First-principles data

| crystal | space group | case | method | result |
|---|---|---|---|---|
| Hf2Pt3 | I4/mmm | - | PET-OMat-S (machine-learned potential) | softest optical mode frequency at q = 0 (negative if unstable) 68.91 1/cm |
| Cs2LiInCl6 | P-3m1 | ε_[1-100] = +0.75%, uniaxial | HSE06 hybrid DFT | softest optical mode frequency at q = 0 (negative if unstable) 29.20 1/cm |
| BaIn2O2 | I41/amd | at the lattice parameters of BaAu2O2 | MACE-MPA-0 (machine-learned potential) | softest optical mode frequency at q = 0 (negative if unstable) -193.7 1/cm |
| TiMnGa | I4mm | - | DFT (PBEsol) | softest optical mode frequency at q = 0 (negative if unstable) 200.1 1/cm |
| SiGe4C | P3m1 | at 1.5 gigapascals | GFN1-xTB (tight binding) | softest optical mode frequency at q = 0 (negative if unstable) 45.79 1/cm |
| LiRhS2 | P-3m1 | under +1.5% shear between [0001] and [1-100] | r²SCAN+D3(BJ) | softest optical mode frequency at q = 0 (negative if unstable) 185.1 1/cm; mean electronic dielectric constant ε_∞ 12.02; orientationally averaged refractive index in the long-wavelength limit 3.467 |
| LaZnAs | P63/mmc | - | PET-MAD-S 1.6 (machine-learned potential) | softest optical mode frequency at q = 0 (negative if unstable) -41.20 1/cm |
| Cs4PI | R-3m | - | r2SCAN meta-GGA | softest optical mode frequency at q = 0 (negative if unstable) 23.99 1/cm |